Calculated properties

Crystal	Space group	System	Theory	Remark	Result
bixbyite indium(III) oxide	Ia-3	Mo_In center, charge +1, spin 1, on the In site with 6 O at a mean 2.19 Å, about C2 symmetry, nucleus: In with 6 O at 2.11 to 2.24 Å, 3.85 Å from the atom with the most spin, mean of 2 alike	HSE	rough, as it's sensitive to the k-mesh; the isotropic part lacks core polarization	isotropic ¹¹⁵In hyperfine coupling a 10.5 MHz; axial ¹¹⁵In hyperfine coupling b (A∥ = a + 2b) 0.39 MHz
HCOOH* → HCOO* + H* on Mo(321) precovered with 10.8 F/nm²	-	1.11 nm² cell	optB88-vdW//rev-vdW-DF2	not checked against measurements	reaction energy (each species adsorbed separately) -0.52 eV
amorphous In-Ga oxide (In:Ga = 2:1)	-	O atom (bonded to 2 In and 1 Ga; 3.71 Å from the defect) at interstitial H (charge -1; as H on metal; nearest metals In at 1.9 Å, In at 1.9 Å, Ga at 2.3 Å, In at 3.2 Å and Ga at 3.3 Å)	LAK on r2SCAN geometries	such values missed their lab check; a learned potential made the glass; usually not the lowest form at this charge	quadrupole coupling C_Q of ¹⁷O 4.09 MHz
gallium zinc oxide (amorphous, 1 Ga per 2 Zn)	-	O atom (bonded to 1 Ga and 2 Zn; 2.79 Å from the defect) at an O vacancy holding one H (charge +1; as H on metal; the missing O was bonded to 1 Ga and 2 Zn; nearest metals Ga at 1.8 Å, Zn at 1.9 Å, Zn at 2.6 Å, Zn at 3.4 Å and Ga at 3.4 Å)	HSE06 on r2SCAN geometries	such values missed their lab check; a learned potential made the glass; the sign means little, as η is near 1	quadrupole coupling C_Q of ¹⁷O 2.68 MHz
MFM capacitor at V = 0 (film: Pca21 Hf0.5Zr0.5O2 (111), both electrodes: Ru (0001))	-	6 cation planes thick, ordered alloy, hcp Ru strained to fit the film, abrupt single-domain model, polarization counted from cubic fluorite, with Sn in place of all the outermost cations at its top interface, polarized away from the top interface, at the interface that the polarization points toward	r2SCAN+rVV10	not checked against measurements; the film became distorted at an interface	distance from the film's outermost cations to the electrode's first plane 2.84 Å; buckling of the electrode's first plane 0.16 Å; Bader charge of the nearer half of the electrode -0.52 e/nm²; mean Bader charge of the film's outermost O -1.27 e; greatest height of the film's O beyond its outermost cations 0.82 Å
Zn-Ti co-doped wurtzite GaN with 8.33% Zn and 8.33% Ti on the cation sites	-	(0001) film at -2% biaxial strain, one quasi-random Ga40Zn4Ti4N48 cell, uniform polarization reversal through the layered hexagonal structure	r2SCAN+rVV10	not checked against measurements	switching barrier 579.0 meV per formula unit; energy of the reversed state relative to the start, with the dopants left in place 2.3 meV per formula unit; spontaneous polarization (half the charge switched along c) 140.4 μC/cm²
anatase titania	-	N_O center, net spin 0 μB at charge +5 and 1 μB at charge +4	HSE	it has rearranged away from the named sites; one charge is never the lowest (negative U); from an extrapolated curve; such values missed their lab check	relaxation energy (charge +4, from the geometry of charge +5) 1.52 eV; Huang Rhys factor (charge +4, from the geometry of charge +5) 34
α-aluminum oxide	-	F_O-H_i pair, net spin 0 μB at charge +2 and 1 μB at charge +1, in a metastable form at charge +2	r²SCAN	one charge is never the lowest (negative U); the pair isn't bound at some charges; this method missed its lab check	transition level above valence band (+2/+1) 4.73 eV; transition level below conduction band (+2/+1) 2.42 eV
rearranged form of amorphous HfO2 with F, then modified (O replaced by 2 F: 0.8 per nm²)	-	recoil ejection of HfF from the surface, kick along the outward normal to the group HfF as a whole, which has 2 Hf-O and 5 Hf-F bonds to the surface and whose Hf lies 1.77 Å below the highest atom, 1.19 nm² cell at 0 K, one trajectory after a recoil of 16.41 eV, the departing fragment being the kicked atoms with any ligands that hung on them, less any that have broken away	r2SCAN molecular dynamics	may be off, as the trajectory didn't conserve energy well; a learned potential made the glass	magnetic moment within the departing fragment's atomic spheres (at 136.73 fs) 0.00 μB; magnetic moment within the departing fragment's atomic spheres (at 163.44 fs) 0.00 μB; magnetic moment within the departing fragment's atomic spheres (at 189.04 fs) 0.00 μB; magnetic moment within the departing fragment's atomic spheres (at 213.04 fs) 0.00 μB
the gas-phase ligand exchange Sc(Me-amd)Cp2 + SiH2Cl2 → ScCp2Cl + SiH2ClN(C(CH3)(NCH3))(CH3)	-	Me-amd: N,N'-dimethylacetamidinate	transition-state theory with Eckart tunneling on PBE0-D3(BJ)//ωB97X-D3(BJ)	not checked against measurements	log10 of the rate constant in cm³ molecule⁻¹ s⁻¹ (100 °C, high-pressure limit) -19.8; log10 of the rate constant in cm³ molecule⁻¹ s⁻¹ (200 °C, high-pressure limit) -19.3; log10 of the rate constant in cm³ molecule⁻¹ s⁻¹ (300 °C, high-pressure limit) -18.9; log10 of the rate constant in cm³ molecule⁻¹ s⁻¹ (400 °C, high-pressure limit) -18.7
ScF3(100) at its fivefold site	-	reaction Sc(CH3COO)* + 2 F* → Sc vacancy + ScF2(CH3COO)(g) at a top Sc atom (originally bonded to 5 F), 1.62 nm² cell	rev-vdW-DF2//r2SCAN+rVV10	not checked against measurements; includes a rearrangement of the surface; the vacancy's form may be peculiar to r2SCAN+rVV10	desorption energy of the etch product 5.33 eV
hafnon (hafnium orthosilicate)	-	Y_Hf center, charge 0, spin 1/2, about C1 symmetry, nucleus: O with 1 Si at 1.64 Å and 2 Hf at 2.14 to 2.26 Å, 2.66 Å from the atom with the most spin	r2SCAN on HSE06 geometries	the defect's images may have set the spin's place; in a test radical the isotropic part was over 25% off the all-electron value	isotropic ¹⁷O hyperfine coupling a -5.63 MHz; axial ¹⁷O hyperfine coupling b (A∥ = a + 2b) -2.95 MHz
gaseous Ge2H4	-	name: digermene	G0W0@ωB97X-D3(BJ)//ωB97X-D3(BJ)	-	binding energy of occupied level 1 (counted from the highest, with levels of like energy grouped) 8.1 eV; binding energy of occupied level 2 (counted from the highest, with levels of like energy grouped) 11.3 eV; binding energy of occupied level 3 (counted from the highest, with levels of like energy grouped) 12.1 eV; binding energy of occupied level 4 (counted from the highest, with levels of like energy grouped) 12.8 eV; binding energy of occupied level 5 (counted from the highest, with levels of like energy grouped) 16.6 eV; binding energy of occupied level 6 (counted from the highest, with levels of like energy grouped) 18.9 eV
diamond(001) (2×1), H-covered apart from the site	-	reaction H(g) + Cl* → HCl(g) (abstraction by a radical) at a surface C atom, a neighbouring C bears H, 1.01 nm² cell	rev-vdW-DF2//r2SCAN+rVV10	not checked against measurements	adsorption energy before reaction (negative if bound) -0.09 eV; reaction energy (from the separated reactants to the separated products) -0.65 eV; reaction energy (from the separated reactants to the adsorbed products, before desorption) -0.83 eV; desorption energy of the gaseous product 0.18 eV
clean Si(111)-(2×2) adatom–rest-atom surface	-	etch step CF4(g) → CF3 (on 1 Si) + F (on 1 Si), with the surface's Si-Si parted (CF4 breaking its C-F bond), 1.54 nm² cell	transition-state theory on r2SCAN+rVV10	not checked against measurements; a spin crossing wasn't calculated	log10 of the rate of crossing the barrier in s⁻¹ (from the gas at 1 Torr, per free site, 25 °C) -19.6; log10 of the rate of crossing the barrier in s⁻¹ (from the gas at 1 Torr, per free site, 250 °C) -9.8; log10 of the rate of crossing the barrier in s⁻¹ (from the gas at 1 Torr, per free site, 600 °C) -4.3; log10 of the rate constant of crossing the barrier in s⁻¹ (from the adsorbed state, 25 °C) -13.0; log10 of the rate constant of crossing the barrier in s⁻¹ (from the adsorbed state, 250 °C) -2.0
cubic yttria	Ia-3	O_i center, net spin 1 μB at charge +1 and 0 μB at charge 0	HISS	from an extrapolated curve; such values missed their lab check	relaxation energy (charge +1, from the geometry of charge 0) 1.67 eV; Huang Rhys factor (charge +1, from the geometry of charge 0) 53